{"formula": "Ag substituting for Al at the Σ3 (111)[1-10] symmetric tilt grain boundary in CsCl-type RuAl", "case": "one solute atom per 0.62 nm²", "xc": "RPBE", "remark": "not checked against measurements; the fracture surfaces are metastable", "free-surface minus interface segregation energy per solute atom (Rice-Wang, negative = embrittling), with the most stable site on either fracture surface [eV]": -1.06}
{"formula": "O vacancy near the interface of ZrO2/SiO2 on Si(001)", "case": "interface 3 (2nd SiO2/ZrO2) + 0.1 Å into a-ZrO2, site bonded to 1 Si plus 2 Zr", "xc": "TASK", "remark": "one site in one model; shallow levels aren't counted; a lower structure may be missing", "equilibrium charge state at E_F = E_VBM of Si [e]": 2, "defect charge state with the Fermi level at the Si conduction band edge [e]": 0.00}